Computed values

Ti2OF5(112) (space group I4/mmm), terminated by half a layer of Ti2F2 over OF3
functional: DFT (r2SCAN)
E_surf: 0.5 J m-2

kesterite ZnAg2GeSe4, lithium substituting for zinc, in the growth regime where the defect forms most readily
functional: r2SCAN with HSE06 band edges
E_form at the VBM (q = 0): 0.75 eV
E_form at the VBM (q = -1): 0.80 eV

Ba4NaSb3O12 (space group Im-3m), manganese substituting for antimony
functional: r2SCAN with HSE06 band edges
trap level Et − Ev (1-/2-): 2.46 eV
trap depth Ec − Et (1-/2-): 1.13 eV

BeZn2O3 (space group Imm2), oxygen monovacancy, Wyck. 2b, frac. coords. 0 0.5 0.3
functional: r2SCAN with HSE06 band edges
remark: further charges may be stable
number of unpaired electrons in the +2 charge state: 0.00
number of unpaired electrons in the +1 charge state: 1
number of unpaired electrons in the 0 charge state: 0.00

β-V2Mg2O7, lithium substituting for magnesium, Wyckoff position 2i (0.01, 0.29, 0.08), at the chemical potential limit that most favours the defect
functional: r2SCAN with HSE06 band edges
defect formation enthalpy with the Fermi energy at midgap: 1.08 eV

monoclinic HfO2 (space group P21/c), Al on Hf's site next to N on O's site
functional: DFT (r2SCAN)
energy of the lowest-lying structure found with net charge -2 and pair distance 3.84 Å, referenced to the closest pair: -0.21 eV
energy of the lowest-lying structure found with net charge -2 and pair distance 4.02 Å, referenced to the closest pair: -0.08 eV
energy of the lowest-lying structure found with net charge -2 and pair distance 4.24 Å, referenced to the closest pair: -0.24 eV
energy of the lowest-lying structure found with net charge -2 and pair distance 4.36 Å, referenced to the closest pair: -0.22 eV
energy of the lowest-lying structure found with net charge -2 and pair distance 4.45 Å, referenced to the closest pair: -0.09 eV
energy of the lowest-lying structure found with net charge -2 and pair distance 4.49 Å, referenced to the closest pair: -0.21 eV

Ga7BN8 (space group Cm), oxygen substituting for nitrogen, Wyck. 4b, frac. coords. 0.08 0.28 0.53
functional: hybrid DFT (HSE06)
remark: further charges may be stable
trap level Et − Ev (1+/1-): 3.36 eV
trap depth Ec − Et (1+/1-): 0.06 eV

ordered Cd0.75Zn0.25S (space group P-43m), antisite sulfur on the cadmium sublattice
functional: r2SCAN with HSE06 band edges
remark: further charges may be stable
trap level Et − Ev (2+/1+): 0.16 eV
trap depth Ec − Et (2+/1+): 2.17 eV
trap level Et − Ev (1+/0): 0.79 eV
donor ionization energy (1+/0): 1.54 eV
trap level Et − Ev (0/2-): 1.84 eV
trap depth Ec − Et (0/2-): 0.50 eV

SnTi3C (space group Cmcm), neutral titanium monovacancy, 8f site at (0, 0.38, 0.04), Ti-rich conditions
functional: DFT (r2SCAN)
E_f: 3.5 eV

YV0.5Ti0.5O3 (space group Pnma), chemically disordered alloy
functional: r2SCAN+U
formation energy per atom: -3.4 eV atom⁻¹

Nb2MgS4(100) (space group Pnnm), terminated by half a layer of MgNb2 over 2 S, 2 S, MgNb2 and 2 S, from the bulk band edges
functional: hybrid DFT (HSE06)
electron affinity (EA): 3.1 eV

Bi2Si3O9 (space group P63/m), samarium substituting for bismuth
functional: r2SCAN with HSE06 band edges
unpaired electron count excluding 4f shells at charge +1: 1
unpaired electron count excluding 4f shells at charge 0: 0.00

C5H6O6U (space group P21/c), (011) surface, ending in O over half a plane of O and H, from the bulk band edges
functional: hybrid DFT (HSE06)
electron affinity (EA): 4.1 eV

ordered Sn0.25Ge0.5Si0.25(001) (space group I-42d), terminated by half a layer of Ge over SnSi, from the bulk band edges
functional: hybrid DFT (HSE06)
ionization potential: 4.7 eV

double perovskite MoNiBa2O6, neutral oxygen monovacancy, O-rich chemical potentials
functional: r2SCAN+U
change in net magnetic moment: 2 μB

Sc1.5Y0.5O3 (space group Ia-3), chemically disordered alloy
functional: DFT (r2SCAN)
volume: 13 Å³ per atom